First-principles data

r2SCAN+rVV10 predicts that an inhibitor layer of acetylacetone (enol) (bound by Hacac + OH* → C5H7O2* + H2O) on methylated amorphous SiO2 (a model of SiOCH), with 2.8 Si-CH3 and 1.4 OH per nm² (1.45 nm² cell) (remark: this method missed its lab check on layers' densities and losses; another form might fill its gaps; one patch of a glass that a learned potential made; the slab may have a lower form; this layer may not form) has an incremental reaction energy per molecule from 0 to 0.7 molecules per nm² of 0.00 eV and an incremental reaction energy per molecule from 0.7 to 1.4 molecules per nm² of 1.34 eV.
rev-vdW-DF2//r2SCAN+rVV10 predicts that an inhibitor layer of pyridine (bound by pyridine → C5H4N* + ½ H2) on clean (111) surface of platinum (simulation cell cross-section 1.67 nm²) (remark: r2SCAN+rVV10 missed its lab check on layers' densities and losses) has an incremental reaction energy per molecule from 3.6 to 4.2 molecules per nm² of -0.74 eV and an incremental reaction energy per molecule from 4.2 to 4.8 molecules per nm² of -0.05 eV.
BEEF-vdW on rev-vdW-DF2 geometries gives an ordered monolayer of the phosphonic acid C12H27O3P (R-PO(OH)2 → RPO3* + H2, R = dodecyl) on bare Ru(0001) (remark: not checked against measurements; a small difference, which magnifies errors) a ΔE_rxn per additional molecule for a coverage change from 3.17 to 3.97 nm⁻² (exothermic if negative) of -2.9 eV and a ΔE_rxn per additional molecule for a coverage change from 3.97 to 4.54 nm⁻² (exothermic if negative) of -1.5 eV.
BEEF-vdW on rev-vdW-DF2 geometries gives an ordered monolayer of the sulfonic acid C12H26O3S (R-SO3H → RSO3* + H*, R = dodecyl, H* on a surface anion) on bare α-Al2O3(0001) (remark: not checked against measurements; a small difference, which magnifies errors) a ΔE_rxn per additional molecule for a coverage change from 2.56 to 3.41 nm⁻² (exothermic if negative) of -3.9 eV and a ΔE_rxn per additional molecule for a coverage change from 3.41 to 5.11 nm⁻² (exothermic if negative) of -0.4 eV.
RPBE//r2SCAN+rVV10 gives an inhibitor layer of (3-aminopropyl)triethoxysilane (bound by APTES → SiC7H18NO2* + C2H5O*) on clean (110) surface of tungsten (simulation cell cross-section 1.48 nm²) (remark: r2SCAN+rVV10 missed its lab check on layers' densities and losses) an incremental reaction energy per molecule from 0 to 0.7 molecules per nm² of -1.05 eV, an incremental reaction energy per molecule from 0.7 to 1.3 molecules per nm² of 1.34 eV and an incremental reaction energy per molecule from 1.3 to 2 molecules per nm² of 6.24 eV.
r2SCAN+rVV10 on rev-vdW-DF2 geometries gives an ordered monolayer of the phosphonic acid C12H11O3P (R-PO(OH)2 → RPO3H* + H*, R = biphenyl-4-yl, H* on a surface anion) on bare monoclinic HfO2(-111) (remark: not checked against measurements; a small difference, which magnifies errors; at one density or more, a proton has passed between the heads, so the equation gives their average form) a ΔE_rxn per additional molecule for a coverage change from 2.29 to 4.58 nm⁻² (exothermic if negative) of -2.7 eV.
BEEF-vdW on rev-vdW-DF2 geometries gives an ordered monolayer of the thiol C8H18S (R-SH → RS* + H*, R = octyl, H* on a surface anion) on bare wurtzite ZnO(10-10) (remark: not checked against measurements; a small difference, which magnifies errors) a ΔE_rxn per additional molecule for a coverage change from 2.98 to 3.98 nm⁻² (exothermic if negative) of -1.7 eV and a ΔE_rxn per additional molecule for a coverage change from 3.98 to 4.47 nm⁻² (exothermic if negative) of -1.8 eV.
r2SCAN+rVV10 on rev-vdW-DF2 geometries gives an ordered monolayer of the carboxylic acid C19H38O2 (R-COOH → RCOO* + ½ H2, R = octadecyl) on pristine (111) facet of Au (remark: not checked against measurements; without the herringbone reconstruction; a small difference, which magnifies errors) a ΔE_rxn per additional molecule for a coverage change from 3.92 to 4.58 nm⁻² (exothermic if negative) of -1.1 eV and a ΔE_rxn per additional molecule for a coverage change from 4.58 to 5.49 nm⁻² (exothermic if negative) of -2.0 eV.
rev-vdW-DF2 gives an ordered monolayer of the thiol C18H38S (R-SH → RS* + ½ H2, R = octadecyl) on pristine (111) facet of Ag (remark: not checked against measurements; without the metal adatoms that real thiolates bind; a small difference, which magnifies errors) a ΔE_rxn per additional molecule for a coverage change from 3.97 to 4.63 nm⁻² (exothermic if negative) of -2.2 eV and a ΔE_rxn per additional molecule for a coverage change from 4.63 to 5.56 nm⁻² (exothermic if negative) of -2.2 eV.
r2SCAN+rVV10 on rev-vdW-DF2 geometries predicts that an ordered monolayer of the carboxylic acid C12H24O2 (R-COOH → RCOO* + H*, R = undecyl, H* on a surface anion) on clean monoclinic WO3(001) (remark: not checked against measurements; a small difference, which magnifies errors; at one density or more, protons moved, so the layer isn't quite the equation's product) has a ΔE_rxn per additional molecule for a coverage change from 1.84 to 3.69 nm⁻² (exothermic if negative) of -2.4 eV.
optB88-vdW on rev-vdW-DF2 geometries predicts that an ordered monolayer of the phosphonic acid C4H11O3P (R-PO(OH)2 → RPO3* + H2, R = butyl) on bare Cu(100) (remark: not checked against measurements; a small difference, which magnifies errors) has a ΔE_rxn per additional molecule for a coverage change from 3.94 to 4.51 nm⁻² (exothermic if negative) of 0.6 eV and a ΔE_rxn per additional molecule for a coverage change from 4.51 to 5.26 nm⁻² (exothermic if negative) of 3.0 eV.
r2SCAN+rVV10 predicts that an inhibitor layer of acetylacetone (enol) (bound by Hacac → C5H7O2* + ½ H2) on clean (110) surface of molybdenum (simulation cell cross-section 1.54 nm²) (remark: this method missed its lab check on layers' densities and losses; this form may be reached only by further steps) has an incremental reaction energy per molecule from 0 to 0.7 molecules per nm² of -3.29 eV, an incremental reaction energy per molecule from 0.7 to 1.3 molecules per nm² of -3.33 eV, an incremental reaction energy per molecule from 1.3 to 2 molecules per nm² of -3.33 eV, an incremental reaction energy per molecule from 2 to 2.6 molecules per nm² of -2.66 eV, an incremental reaction energy per molecule from 2.6 to 3.3 molecules per nm² of -1.35 eV and an incremental reaction energy per molecule from 3.3 to 3.9 molecules per nm² of -0.04 eV.
r2SCAN+rVV10 predicts that an inhibitor layer of aniline (bound by aniline + OH* → C6H6N* + H2O) on a-TiO2 with an OH site density of 4.1 sites/nm² (simulation cell cross-section 1.46 nm²) (remark: this method missed its lab check on layers' densities and losses; one patch of a glass that a learned potential made) has an incremental reaction energy per molecule from 0 to 0.7 molecules per nm² of 0.05 eV, an incremental reaction energy per molecule from 0.7 to 1.4 molecules per nm² of 0.29 eV and an incremental reaction energy per molecule from 1.4 to 2 molecules per nm² of 0.37 eV.
rev-vdW-DF2 gives an ordered monolayer of the carboxylic acid C13H26O2 (R-COOH → RCOO* + H*, R = dodecyl, H* on a surface anion) on clean monoclinic ZrO2(-111) (remark: not checked against measurements; a small difference, which magnifies errors) a ΔE_rxn per additional molecule for a coverage change from 2.25 to 4.51 nm⁻² (exothermic if negative) of -2.5 eV.
rev-vdW-DF2//r2SCAN+rVV10 gives an inhibitor layer of pyrrole (bound by pyrrole → C4H4N* + ½ H2) on bare (100) face of TiN (simulation cell cross-section 1.78 nm²) (remark: r2SCAN+rVV10 missed its lab check on layers' densities and losses) an incremental reaction energy per molecule from 0 to 0.6 molecules per nm² of -1.03 eV, an incremental reaction energy per molecule from 0.6 to 1.1 molecules per nm² of -1.07 eV, an incremental reaction energy per molecule from 1.1 to 1.7 molecules per nm² of -0.99 eV, an incremental reaction energy per molecule from 1.7 to 2.2 molecules per nm² of -1.04 eV, an incremental reaction energy per molecule from 2.2 to 3.4 molecules per nm² of -0.89 eV and an incremental reaction energy per molecule from 3.4 to 3.9 molecules per nm² of -0.49 eV.
r2SCAN+rVV10 on rev-vdW-DF2 geometries predicts that an ordered monolayer of the phosphonic acid C6H7O3P (R-PO(OH)2 → RPO3H* + H*, R = phenyl, H* on a surface anion) on clean (111) facet of Cu2O (remark: not checked against measurements; a non-stoichiometric surface may be more stable; a small difference, which magnifies errors; at one density or more, not every molecule is bonded to the surface; at one density or more, protons moved, so the layer isn't quite the equation's product; at one density or more, includes a rearrangement of the surface) has a ΔE_rxn per additional molecule for a coverage change from 3.23 to 4.84 nm⁻² (exothermic if negative) of -2.0 eV.